Calculations on the etch reaction AlF3(s) + 2 H2(g) → AlH2F(g) + 2 HF(g) of bulk AlF3 (R-3c) with rev-vdW-DF2//r²SCAN+rVV10 (remark: only r2SCAN+rVV10 has a lab check's verdict) yield an overall reaction energy per atom removed of 6.12 eV.
With rev-vdW-DF2//r²SCAN+rVV10, we obtain for the reaction In* + 3 F* + HCl(g) → In vacancy + InF2Cl(g) + HF(g) at a top In atom (originally bonded to 3 O and 3 F) on fluorinated bixbyite In2O3(111), with 3.4 F per nm² (1.78 nm² cell) (remark: r2SCAN+rVV10 missed its lab check on which materials etch) an overall reaction energy per atom removed of 4.92 eV.
Calculations on the reaction Al* + 3 F* + 2 CH3CN(g) → Al vacancy + AlF3(CH3CN)2(g) at a top Al atom (originally bonded to 3 O and 3 F) on surface-fluorinated α-Al₂O₃(0001), 15.3 F nm⁻² (1.37 nm² surface cell) with RPBE//r²SCAN+rVV10 (remark: not checked against measurements) yield an overall reaction energy per atom removed of 1.13 eV.
Calculations on the etch reaction ZnO(s) + 2 Hhfac(g) → Zn(hfac)2(g) + H2O(g) of bulk ZnO (P63mc) with RPBE//r²SCAN+rVV10 (remark: only r2SCAN+rVV10 has a lab check's verdict; a structure isn't fully relaxed) yield an overall reaction energy per atom removed of -0.35 eV.
With r²SCAN+rVV10, we obtain for the reaction Hf* + 4 Cl* + 2 HI(g) → Hf vacancy + HfCl2I2(g) + 2 HCl(g) at a top Hf atom (originally bonded to 4 O and 3 Cl) on chlorinated monoclinic HfO2(-111), with 9.2 Cl per nm² (1.31 nm² cell) (remark: this method missed its lab check on which materials etch; includes the strain of a crowded layer; may include a rearrangement of the surface) an overall reaction energy per atom removed of 1.79 eV.
With RPBE//r²SCAN+rVV10, we obtain for the etch reaction LaF3(s) + 3 H2(g) → LaH3(g) + 3 HF(g) of bulk solid phase of LaF₃ (P-3c1) (remark: only r2SCAN+rVV10 has a lab check's verdict) an overall reaction energy per atom removed of 9.74 eV.
Calculations on the reaction Ni* + 2 Cl* + 2 CO(g) → Ni vacancy + NiCl2(CO)2(g) at a top Ni atom (originally bonded to 5 Cl) on NiCl₂ surface with (101̄4) orientation (1.44 nm² surface cell) with HSE06-D3(BJ)//r²SCAN+rVV10 (remark: not checked against measurements) yield an overall reaction energy per atom removed of 1.86 eV.
Calculations on the reaction Cu* + CH3COOH(g) → Cu vacancy holding 1 H + Cu(CH3COO)(g) at a top Cu atom (originally bonded to 1 O) on clean Cu₂O(111) surface (1.24 nm² surface cell) with rev-vdW-DF2//r²SCAN+rVV10 (remark: r2SCAN+rVV10 missed its lab check on which materials etch; its electronic state is in doubt) yield an overall reaction energy per atom removed of 2.11 eV.
Calculations on the reaction Zr* + 4 F* + 3 Al(CH3)3(g) → Zr vacancy + ZrF(CH3)3(g) + 3 AlF(CH3)2(g) at a top Zr atom (originally bonded to 6 F) on amorphous form of ZrF₄ (1.39 nm² surface cell) with HSE06-D3(BJ)//r²SCAN+rVV10 (remark: r2SCAN+rVV10 missed its lab check on which materials etch; one site of one small amorphous model) yield an overall reaction energy per atom removed of 3.68 eV.
Calculations on the reaction Ga* + 3 HCl(g) + PMe3(g) → Ga vacancy holding 3 H + GaCl3(PMe3)(g) at a top Ga atom (originally bonded to 3 O) on pristine β-Ga₂O₃(010) (1.37 nm² surface cell) with HSE06-D3(BJ)//r²SCAN+rVV10 (remark: not checked against measurements; the surface is metastable, as it has a lower form) yield an overall reaction energy per atom removed of -5.67 eV.
Calculations on the reaction Hf* + 4 F* + Sn(acac)2(g) → Hf vacancy + HfF3(acac)(g) + SnF(acac)(g) at a top Hf atom (originally bonded to 6 F) on amorphous form of HfF₄ (1.39 nm² surface cell) with RPBE//r²SCAN+rVV10 (remark: r2SCAN+rVV10 missed its lab check on which materials etch; one site of one small amorphous model) yield an overall reaction energy per atom removed of 0.19 eV.
Calculations on the etch reaction ZrF4(s) + 3 HCOOH(g) → ZrF(HCOO)3(g) + 3 HF(g) of bulk solid phase of ZrF₄ (C2/c) with rev-vdW-DF2//r²SCAN+rVV10 (remark: only r2SCAN+rVV10 has a lab check's verdict) yield an overall reaction energy per atom removed of 2.61 eV.
Calculations on the reaction Mg* + 2 Cl* + HBr(g) → Mg vacancy + MgClBr(g) + HCl(g) at a top Mg atom (originally bonded to 5 Cl) on MgCl2(10-14) (1.56 nm² cell) with rev-vdW-DF2//r²SCAN+rVV10 (remark: r2SCAN+rVV10 missed its lab check on which materials etch) yield an overall reaction energy per atom removed of 2.99 eV.
With ωB97M-V//r²SCAN+rVV10, we obtain for the reaction Co* + 2 Cl* + NMe3(g) → Co vacancy + CoCl2(NMe3)(g) at a top Co atom (originally bonded to 5 Cl) on CoCl₂ surface with (101̄4) orientation (1.49 nm² surface cell) (remark: not checked against measurements) an overall reaction energy per atom removed of 1.75 eV.
Calculations on the reaction Sc* + 3 F* + 2 CH4(g) → Sc vacancy + ScF(CH3)2(g) + 2 HF(g) at a top Sc atom (originally bonded to 5 F) on ScF3(100) at its fivefold site (1.62 nm² cell) with r²SCAN+rVV10 (remark: this method missed its lab check on which materials etch; the vacancy's form may be peculiar to r2SCAN+rVV10) yield an overall reaction energy per atom removed of 10.79 eV.
With ωB97M-V//r²SCAN+rVV10, we obtain for the reaction Y* + 3 F* + 3 SiCl4(g) → Y vacancy + YCl3(g) + 3 SiFCl3(g) at a top Y atom (originally bonded to 3 O and 3 F) on F-terminated bixbyite Y₂O₃(111) (3.1 F nm⁻²) (1.94 nm² surface cell) (remark: r2SCAN+rVV10 missed its lab check on which materials etch) an overall reaction energy per atom removed of 7.56 eV.
With RPBE//r²SCAN+rVV10, we obtain for the etch reaction Cu(s) + 2 HCl(g) + 2 NH3(g) → CuCl2(NH3)2(g) + H2(g) of bulk Cu (Fm-3m) (remark: only r2SCAN+rVV10 has a lab check's verdict) an overall reaction energy per atom removed of -0.50 eV.
Calculations on the etch reaction YF3(s) + 3 HNMe2(g) → Y(NMe2)3(g) + 3 HF(g) of bulk YF3 (Pnma) with rev-vdW-DF2//r²SCAN+rVV10 (remark: only r2SCAN+rVV10 has a lab check's verdict) yield an overall reaction energy per atom removed of 8.36 eV.
With HSE06-D3(BJ)//r²SCAN+rVV10, we obtain for the reaction Sn* + 4 F* + 2 PMe3(g) → Sn vacancy + SnF4(PMe3)2(g) at a top Sn atom (originally bonded to 6 F) on SnF4(001) (1.65 nm² cell) (remark: not checked against measurements) an overall reaction energy per atom removed of 1.45 eV.
Calculations on the reaction Hf* + 4 F* + 2 HCl(g) → Hf vacancy + HfF2Cl2(g) + 2 HF(g) at a top Hf atom (originally bonded to already come out onto the surface, 6.3 Å from its site, and has 6 F) on F-terminated m-HfO₂(1̄11) (18.3 F nm⁻²) (rebuilt surface structure, A_cell = 1.31 nm²) with ωB97M-V//r²SCAN+rVV10 (remark: r2SCAN+rVV10 missed its lab check on which materials etch; the surface has many rebuilt forms, and lower ones may exist; the surface is metastable, as it has a lower form) yield an overall reaction energy per atom removed of 3.31 eV.
Calculations on the etch reaction Ru(s) + 2 HCl(g) + 2 CO(g) → RuCl2(CO)2(g) + H2(g) of Ru bulk crystal (P63/mmc) with r²SCAN+rVV10 yield an overall reaction energy per atom removed of -0.83 eV.